Computed values

Task: estimate the r2SCAN+U result for Al2 Fe1 O8 Te1 (space group Cmmm).
Answer: linear pressure coefficient of Eg 18.4 meV/GPa, calculated hydrostatic deformation potential of the gap (dE_g/dlnV) -4.02 eV, calculated derivative of the smallest direct gap with respect to ln V -4.09 eV, relative change in magnetic moment per unit volumetric strain, (dM/M)/(dV/V) 0.65 and K 218 GPa

Q: What does r2SCAN give for MgSnO3 (space group I4/mcm)?
A: The linear pressure coefficient of Eg is 35.2 meV/GPa, the calculated hydrostatic deformation potential of the gap (dE_g/dlnV) is -6.10 eV and the K is 173 GPa.